First-principles data

HSE06 hybrid DFT predicts that UAu$_{2}$ (Cmmm, No. 65) (biaxially strained by +3% in the (001) plane) (remark: doubtful: the cells may be in different spin or electronic states, so their differences needn't come from the stated change) has a ΔE vs. the undeformed cell of 29.48 meV per atom. MACE-MPA-0+D3(BJ) (machine-learned potential) gives epsilon-InSe (P-6m2) (+3.6% uniaxial strain along [11-20]) a ΔE vs. the undeformed cell of 6.045 meV per atom and a uniaxial stress (+ tensile, − compressive) of 1.720 GPa. DFT (PBEsol) gives NaAgI$_{6}$ (P-1, No. 2) (biaxially strained by -0.75% in the (001) plane) a ΔE vs. the undeformed cell of 0.227 meV per atom and an average of the two in-plane principal stresses (tension taken as positive) of -0.109 GPa. PET-OMat-S (machine-learned potential) gives Cu$_{6}$GaSb (Pmm2, No. 25) (+6.75% [001]/[100] shear strain) a ΔE vs. the undeformed cell of 9.547 meV per atom and a shear stress of 3.199 GPa. EAM (force field) predicts that ZrPt$_{6}$Ag (P4/mmm, No. 123) (biaxially strained by +1.2% in the (001) plane) has a ΔE vs. the undeformed cell of 1.260 meV per atom and an average of the two in-plane principal stresses (tension taken as positive) of 0.984 GPa. r²SCAN+D3(BJ) predicts that XeF$_{4}$ (I4/m, No. 87) (+4.5% [001]/[110] shear strain) has a ΔE vs. the undeformed cell of 0.538 meV per atom and a shear stress of 0.249 GPa. SevenNet-l3i5 (machine-learned potential) gives Zn7CuO8 (P4/mmm) (-2% biaxial strain in the (110) plane) a ΔE vs. the undeformed cell of 6.465 meV per atom and an average of the two in-plane principal stresses (tension taken as positive) of -5.140 GPa. r2SCAN meta-GGA gives Ag3PS4 (I-42m) (-3% biaxial strain in the (001) plane) a ΔE vs. the undeformed cell of 6.342 meV per atom and an average of the two in-plane principal stresses (tension taken as positive) of -1.568 GPa. PET-OMAD-S+D3(BJ) (machine-learned potential) predicts that Sb$_{4}$Se$_{3}$ (R-3m, No. 166) (biaxially strained by -1.5% in the (0001) plane) has a ΔE vs. the undeformed cell of 1.633 meV per atom and an average of the two in-plane principal stresses (tension taken as positive) of -0.686 GPa. r2SCAN meta-GGA gives B6PBi3Sb2 (P3m1) (+2.4% uniaxial strain along [1-100], other dimensions held) a ΔE vs. the undeformed cell of 6.100 meV per atom and a uniaxial stress (+ tensile, − compressive) of 4.501 GPa. r2SCAN meta-GGA predicts that ordered KTa$_{0.75}$Nb$_{0.25}$O$_{3}$ (Im-3m, No. 229) (+2% biaxial (111) strain at constant perpendicular cell length) has a ΔE vs. the undeformed cell of 13.96 meV per atom and an average of the two in-plane principal stresses (tension taken as positive) of 8.821 GPa. PET-MAD-S 1.6 (machine-learned potential) predicts that hexagonal WSi$_{2}$ (+1.6% [1-100] uniaxial strain) has a ΔE vs. the undeformed cell of 3.945 meV per atom and a uniaxial stress (+ tensile, − compressive) of 5.792 GPa. r2SCAN meta-GGA gives Ca$_{4}$Sn$_{2}$S$_{3}$O$_{5}$ (Pm, No. 6) (+1% biaxial (001) strain at constant perpendicular cell length) a ΔE vs. the undeformed cell of 1.813 meV per atom and an average of the two in-plane principal stresses (tension taken as positive) of 1.889 GPa. PET-OMat-S (machine-learned potential) gives NiIrCu$_{6}$ (P4/mmm, No. 123) (biaxially strained by +1% in the (001) plane) a ΔE vs. the undeformed cell of 0.597 meV per atom and an average of the two in-plane principal stresses (tension taken as positive) of 0.714 GPa. EAM (force field) gives AgCu (P4/mmm, No. 123) (under uniaxial strain of +2% in the [100] direction, other dimensions fixed) a ΔE vs. the undeformed cell of 4.511 meV per atom and a uniaxial stress (+ tensile, − compressive) of 4.633 GPa. r2SCAN meta-GGA gives rock-salt YN (-1% [001] uniaxial strain) a ΔE vs. the undeformed cell of 1.428 meV per atom and a uniaxial stress (+ tensile, − compressive) of -3.181 GPa. PET-OMAD-S (machine-learned potential) gives BaMgAgGa (R3m, No. 160) (+1.2% [0001] uniaxial strain) a ΔE vs. the undeformed cell of 0.441 meV per atom and a uniaxial stress (+ tensile, − compressive) of 0.446 GPa. MACE-MPA-0+D3(BJ) (machine-learned potential) predicts that Ruddlesden–Popper Sr$_{3}$Ti$_{2}$O$_{7}$ (biaxially strained by +1.5% in the (100) plane) has a ΔE vs. the undeformed cell of 5.207 meV per atom and an average of the two in-plane principal stresses (tension taken as positive) of 4.146 GPa. DFT (PBEsol) predicts that NbMoCr$_{3}$C$_{2}$ (Cm, No. 8) (under uniaxial strain of +2% in the [001] direction, other dimensions fixed) has a ΔE vs. the undeformed cell of 4.589 meV per atom and a uniaxial stress (+ tensile, − compressive) of 6.868 GPa. EAM (force field) predicts that TiAl2 (I41/amd) (-0.75% biaxial strain in the (001) plane) has a ΔE vs. the undeformed cell of 0.998 meV per atom and an average of the two in-plane principal stresses (tension taken as positive) of -1.315 GPa. DFT (PBEsol) predicts that Cs$_{2}$PdS$_{2}$ (Cmc2$_{1}$, No. 36) (biaxially strained by -3.6% in the (100) plane) (remark: doubtful: two programs disagree under PBEsol) has a ΔE vs. the undeformed cell of 16.99 meV per atom. PET-OMat-S (machine-learned potential) gives kyanite (Al$_{2}$SiO$_{5}$) (+1.5% [010] uniaxial strain) a ΔE vs. the undeformed cell of 1.969 meV per atom and a uniaxial stress (+ tensile, − compressive) of 4.392 GPa. MACE-MPA-0 (machine-learned potential) gives Ni$_{2}$PdSn$_{2}$ (P3m1, No. 156) (biaxially strained by +1% in the (0001) plane) a ΔE vs. the undeformed cell of 2.757 meV per atom and an average of the two in-plane principal stresses (tension taken as positive) of 2.579 GPa. DFT (PBEsol) predicts that Na$_{4}$MgSi$_{2}$Se$_{6}$ (C2, No. 5) (-1% [100] uniaxial strain) has a ΔE vs. the undeformed cell of 0.488 meV per atom and a uniaxial stress (+ tensile, − compressive) of -0.554 GPa. PBEsol+D3(BJ) gives Ca$_{2}$SnO$_{4}$ (Pbam, No. 55) (biaxially strained by +3% in the (010) plane) a ΔE vs. the undeformed cell of 16.20 meV per atom and an average of the two in-plane principal stresses (tension taken as positive) of 6.447 GPa. MEAM (force field) gives FeMn3Ni3 (R3m) (+1.6% uniaxial strain along [0001], other dimensions held) a ΔE vs. the undeformed cell of 2.288 meV per atom and a uniaxial stress (+ tensile, − compressive) of 3.825 GPa. PET-OMat-S (machine-learned potential) gives MgPbSSe (R3m, No. 160) (under uniaxial strain of +2.4% in the [0001] direction, other dimensions fixed) a ΔE vs. the undeformed cell of 4.035 meV per atom and a uniaxial stress (+ tensile, − compressive) of 2.208 GPa. Stillinger-Weber (force field) gives ZnTe (P6$_{4}$22, No. 181) (biaxially strained by -2.4% in the (11-20) plane) (remark: doubtful: it relaxed to a cell whose proportions differ from the given one's by over 8%) a ΔE vs. the undeformed cell of 8.167 meV per atom and an average of the two in-plane principal stresses (tension taken as positive) of -2.325 GPa. PET-OMAD-S (machine-learned potential) gives ScPt$_{5}$In$_{2}$ (I4/mmm, No. 139) (biaxially strained by -0.75% in the (001) plane) a ΔE vs. the undeformed cell of 1.176 meV per atom and an average of the two in-plane principal stresses (tension taken as positive) of -1.597 GPa. GFN1-xTB (tight binding) predicts that B$_{2}$PAs (P3m1, No. 156) (biaxially strained by -2.4% in the (0001) plane) has a ΔE vs. the undeformed cell of 20.07 meV per atom and an average of the two in-plane principal stresses (tension taken as positive) of -11.26 GPa. PET-MAD-S 1.6 (machine-learned potential) gives NbCr$_{3}$Al$_{2}$C$_{2}$ (P3m1, No. 156) (-3% biaxial (0001) strain at constant perpendicular cell length) a ΔE vs. the undeformed cell of 27.69 meV per atom and an average of the two in-plane principal stresses (tension taken as positive) of -13.32 GPa. DFT (PBEsol) gives half-Heusler YNiBi (+2% biaxial (001) strain at constant perpendicular cell length) a ΔE vs. the undeformed cell of 11.31 meV per atom and an average of the two in-plane principal stresses (tension taken as positive) of 4.064 GPa.